{"compound": "ErIrSn", "space_group": "P-62m, hexagonal", "method": "r²SCAN", "plasma frequency [eV]": 3.51, "rms Fermi velocity [×10⁵ m/s]": 3.80, "resistivity times mean free path [×10⁻¹⁶ Ω m²]": 17.8, "lowest plasma frequency [eV]": 2.95, "highest plasma frequency [eV]": 4.43, "resistivity times mean free path along best axis [×10⁻¹⁶ Ω m²]": 11.1}
{"compound": "γ-Cu5Zn8", "method": "r²SCAN", "plasma frequency [eV]": 5.87, "rms Fermi velocity [×10⁵ m/s]": 11.3, "resistivity times mean free path [×10⁻¹⁶ Ω m²]": 17.0}
{"compound": "Br5Cs2V", "space_group": "I4mm, tetragonal", "method": "HSE", "theoretical least direct gap [eV]": 2.66}
{"compound": "alpha-GeN2Sr2", "method": "r²SCAN", "reflectance (450 nm) [%]": 25, "reflectance (550 nm) [%]": 21, "reflectance (633 nm) [%]": 20, "reflectance (650 nm) [%]": 20}